Simulation summary

With r²SCAN, we obtain for CdSnGeZnO4 [Pm] a minimum optical phonon frequency ω$_{min}$ at the Γ point (imaginary modes negative) of 55.58 1/cm, an average high-frequency dielectric constant of 7.576 and an isotropically averaged refractive index n(λ → ∞) of 2.752.

With r2SCAN+rVV10, we obtain for Ru$_2$N [No. 194] a heat of formation of 0.3 eV atom⁻¹.

Calculations on Rb$_2$SO$_2$F$_4$ [No. 139] with GGA-PBEsol yield a cell volume per atom of 17 Å3/atom.

With RS-DDH, we obtain for HgGaBr$_4$ [No. 2] (constrained to the HgGaCl$_4$ lattice) a calculated lowest direct bandgap of 3.789 eV.

With GGA-PBEsol, we obtain for Co$_2$AlNi$_2$ [No. 12] (remark: without LO-TO splitting) a highest optical phonon frequency at Γ of 372 1/cm.

With SevenNet-l3i5 (machine-learned potential), we obtain for SrMg$_2$Cu [No. 160] a minimum optical phonon frequency ω$_{min}$ at the Γ point (imaginary modes negative) of 79.16 1/cm.

Calculations on In5NP2As2 [R3m] (-0.8% biaxial strain in the (0001) plane) with GGA-PBEsol yield a minimum optical phonon frequency ω$_{min}$ at the Γ point (imaginary modes negative) of 30.60 1/cm.

With HSE, we obtain for NbWTiC$_3$ [No. 38] a cell volume per atom of 11 Å3/atom.